cubic Al₈SbAs₇ [#216], Nᵢ, an ordered alloy | DFT-r2SCAN | shortest N–Al separation, defect charge +1: 1.82 Å | shortest N–Al separation, defect charge 0: 1.81 Å | shortest N–Al separation, defect charge -3: 1.89 Å